{"compound": "smithsonite (ZnCO3)", "system": "under biaxial strain of +3% in the (10-10) plane, other dimensions fixed", "method": "DFT (PBEsol)", "CBM effective mass [m_e]": 0.66}